Q: What does DFT (r2SCAN) give for a (001)-oriented α-strontium disilicide surface (film thickness 4.9 Å)?
A: The γ_surf is 0.90 J/m^2.

Task: estimate the r2SCAN+rVV10 result for a neutral V-on-Zr antisite in C15 ZrV2 (Fd-3m) (24-atom cell, V-rich).
Answer: formation energy E_f 0.59 eV